Formula	Symmetry	Functional	Result
S2Sn	Fd-3m	AMSET without the carriers' screening of phonons (r2SCAN's bands fitted to HSE06's, with spin-orbit coupling)	mobility of electrons at 600 K by AMSET 18 cm²/(V s); peak power factor with electrons at 600 K by AMSET 11.4 μW/(cm K²); Seebeck coefficient with 10¹⁹ electrons per cm³ at 600 K by AMSET -377 μV/K; peak figure of merit with electrons at 600 K for an assumed lattice 0.44; mobility of electrons at 600 K by AMSET along the second-best axis 18 cm²/(V s); rate at which polar phonons scatter electrons in the pure crystal at 600 K 206.9 per ps
La2MgMnO6	R-3	r2SCAN	largest atomic moment 2.47 μB; magnetisation 0.00 T; lead of parallel spins over the best other order -6 meV per magnetic atom
Al3Hf3N	Fd-3m	r2SCAN	free path beyond which half of the heat is carried at 300 K by the Boltzmann equation in r2SCAN 59.5 nm; share of the heat-carrying phonons' scattering that is by four-phonon collisions at 300 K by the Boltzmann equation in r2SCAN 2.8 %; rise in the lattice thermal conductivity in r2SCAN at 300 K with one isotope of each element 1.0 %
CaIn10O16	R3m	r2SCAN	bulk modulus 134 GPa
DySbTe3	R3m	r2SCAN+rVV10	lattice thermal conductivity in its best direction at 300 K by the Boltzmann equation in r2SCAN 2.95 W/(m K)
Cu2In2S5Zn	Cm	r2SCAN	lattice thermal conductivity in its best direction at 300 K by the Boltzmann equation in r2SCAN 8.69 W/(m K)
C3Hf4	R-3m	HSE06, intrinsic part, bands filled at 300 K	spin Hall conductivity in HSE06 -281 ħ/e S/cm; spin Hall conductivity in HSE06 with the spin along its own flow 24 ħ/e S/cm
Ca6HfS8	Fm-3m	r2SCAN	net moment 0.0 μB/atom